stannite Cu<sub>2</sub>ZnSiTe<sub>4</sub> [No. 121], under uniaxial strain of +0.75% in the [110] direction / DFT-r2SCAN / mean transverse strain -0.210 %
Te<sub>4</sub>As<sub>3</sub>PI<sub>4</sub> [No. 156], under uniaxial strain of +0.8% in the [1-100] direction / r²SCAN+D3(BJ) / mean transverse strain -0.228 %
TiSiC2 [P-4m2], +2% uniaxial strain along [001] / DFT-r2SCAN / mean transverse strain -0.614 %
NaRhS<sub>2</sub> [No. 164], under uniaxial strain of +2% in the [11-20] direction / DFT-r2SCAN / mean transverse strain -0.555 %
HfZrRu<sub>2</sub>Sb<sub>2</sub> [No. 115], under uniaxial strain of +2.4% in the [110] direction / DFT-r2SCAN / mean transverse strain -0.764 %
ordered Cd<sub>0.6</sub>Hg<sub>0.4</sub>S [No. 160], under uniaxial strain of -1% in the [0001] direction / DFT-HSE06 / mean transverse strain 0.298 %
CeFeGe3 [I4mm], -1% uniaxial strain along [001] / DFT-r2SCAN / mean transverse strain 0.267 %
rutile IrO<sub>2</sub>, under uniaxial strain of +3% in the [001] direction / DFT-r2SCAN / mean transverse strain -0.922 %
WC-type ZrTe, under uniaxial strain of -0.75% in the [11-20] direction / DFT-r2SCAN / mean transverse strain 0.211 %
hexagonal VB<sub>2</sub>, under uniaxial strain of +3% in the [0001] direction / DFT-r2SCAN / mean transverse strain -0.409 %
SrNbNO<sub>2</sub> [No. 108], under uniaxial strain of -0.5% in the [110] direction / DFT-HSE06 / mean transverse strain 0.170 %
VMnGa [No. 107], under uniaxial strain of +0.75% in the [001] direction / DFT-r2SCAN / mean transverse strain -0.222 %
ZrTiSe<sub>2</sub>Te<sub>2</sub> [No. 156], under uniaxial strain of +0.5% in the [11-20] direction / r²SCAN+D3(BJ) / mean transverse strain -0.111 %
GeSn<sub>2</sub> [No. 156], under uniaxial strain of +4.5% in the [0001] direction / DFT-r2SCAN / mean transverse strain -0.922 %
stannite Cu<sub>2</sub>CdSnTe<sub>4</sub>, under uniaxial strain of -1.6% in the [001] direction / DFT-r2SCAN / mean transverse strain 0.623 %
kesterite Cu2ZnSnSe4 [I-4], -3% uniaxial strain along [001] / DFT-r2SCAN / mean transverse strain 1.173 %
HfSn<sub>2</sub>O<sub>6</sub> [No. 162], under uniaxial strain of -1.2% in the [0001] direction / DFT-r2SCAN / mean transverse strain 0.344 %
ScTaO<sub>4</sub> [No. 119], under uniaxial strain of -2.25% in the [001] direction / DFT-r2SCAN / mean transverse strain 0.556 %
Al<sub>3</sub>PAs<sub>2</sub> [No. 186], under uniaxial strain of -3% in the [1-100] direction / DFT-r2SCAN / mean transverse strain 0.740 %
tetragonal GeO<sub>2</sub>, under uniaxial strain of -1% in the [110] direction / DFT-r2SCAN / mean transverse strain 0.115 %
stannite Cu<sub>2</sub>ZnGeTe<sub>4</sub>, under uniaxial strain of -3% in the [110] direction / DFT-r2SCAN / mean transverse strain 0.870 %
3R-GaSe, under uniaxial strain of -0.8% in the [11-20] direction / HSE06+D3 / mean transverse strain 0.234 %
In<sub>4</sub>Ga<sub>3</sub>P<sub>3</sub>As<sub>4</sub> [No. 160], under uniaxial strain of +3% in the [0001] direction / DFT-r2SCAN / mean transverse strain -0.601 %
InGa<sub>2</sub>N<sub>3</sub> [No. 119], under uniaxial strain of +3% in the [001] direction / DFT-r2SCAN / mean transverse strain -1.073 %
PdPtNi<sub>2</sub>GeSi [No. 99], under uniaxial strain of -1.6% in the [110] direction / DFT-r2SCAN / mean transverse strain 0.466 %
ilmenite CdSnO<sub>3</sub> [No. 148], under uniaxial strain of +0.75% in the [11-20] direction / DFT-r2SCAN / mean transverse strain -0.269 %
LiZrSe<sub>2</sub> [No. 164], under uniaxial strain of +0.75% in the [0001] direction / DFT-r2SCAN / mean transverse strain -0.121 %
ordered HfSe<sub>1.5</sub>Te<sub>0.5</sub> [No. 156], under uniaxial strain of -1.5% in the [1-100] direction / r²SCAN+D3(BJ) / mean transverse strain 0.286 %
La<sub>2</sub>Rh<sub>4</sub>NiPdB<sub>2</sub> [No. 139], under uniaxial strain of +3% in the [001] direction / DFT-r2SCAN / mean transverse strain -0.741 %
Sr<sub>3</sub>Ti<sub>2</sub>SnO<sub>9</sub> [No. 164], under uniaxial strain of -2.4% in the [11-20] direction / DFT-r2SCAN / mean transverse strain 0.628 %
BeZnSTe [No. 160], under uniaxial strain of +1.6% in the [0001] direction / DFT-r2SCAN / mean transverse strain -0.403 %
GeSi5 [I-4m2], -3% uniaxial strain along [110] / DFT-r2SCAN / mean transverse strain 0.849 %